A (110) thin film of In3Zr5 (approximately 8 Å in thickness, {101}-oriented in the parent tetragonal frame, aluminum in place of the outermost indium) was studied in DFT-HSE06, where its work function φ equals 4.08 eV.
the Zn2AuMg(1 0 0) surface (space group I-4m2, #119) (slab thickness = 6.1 Å) was studied in rev-vdW-DF2 (remark: doubtful), where its density of states within about 0.2 eV of the Fermi energy equals 0.425 states/eV per atom.
Within SevenNet-l3i5 (machine-learned potential), Y3BiO4Se2 (space group Amm2) is found to have a V/N of 18.4 Å^3/atom.
Ag replacing Ta (Ag_Ta) (3-fold site) in epsilon-TaN (space group P-62m, #189) (with 5.56% silver) was studied in DFT-r2SCAN, where its density of states within about 0.4 eV of the Fermi energy equals 0.194 states/eV per atom.
A neutral Se interstitial in La3Se2S (space group P-3m1) (24-atom cell) was studied in DFT-r2SCAN, where its density of states within about 0.4 eV of the Fermi energy equals 0.489 states/eV per atom.
Within MACE-MPA-0 (machine-learned potential), a neutral Ba monovacancy (V_Ba) in HfBaS3 (space group Cmcm, #63) (30-atom cell, chemical potentials of the pure elements) is found to have an energy of formation of 5.26 eV.
the Ga6Ag5Mg(0 1 0) surface (space group C2/m, #12) (slab thickness = 13.2 Å) was studied in HISS (remark: doubtful: it includes the strain energy of another functional's geometry), where its surface energy γ equals 0.73 J m⁻².
Within DFT-PBEsol, the Ga5PtRh4(1 0 1) surface (space group P4/mmm, #123) (slab thickness = 8.6 Å) is found to have a density of states within about 0.2 eV of the Fermi energy of 0.433 states/eV per atom.